rhombohedral Mg2PBr [R-3m, rhombohedral]; HSE06; theoretical minimum direct band gap 2.24 eV
ZrBrCl [R3m]; r2SCAN+rVV10; theoretical minimum direct band gap 1.39 eV
rhombohedral SrThAs2 [R-3m, rhombohedral]; HSE06; theoretical minimum direct band gap 1.16 eV; crystal density 6.62 g/cm^3
orthorhombic TiTaO4I [Pmm2, orthorhombic]; HSE06; theoretical minimum direct band gap 1.15 eV
huntite-type TmAl3(BO3)4; HSE06 (remark: 4f levels left out); theoretical minimum direct band gap 7.70 eV
KNa2PO4 [Pmn21]; HSE06; theoretical minimum direct band gap 6.16 eV
BiIBr2 [C2/m]; HSE06; theoretical minimum direct band gap 2.27 eV
tetragonal LiCu2VS4 [P-42m, tetragonal]; HSE06; theoretical minimum direct band gap 2.11 eV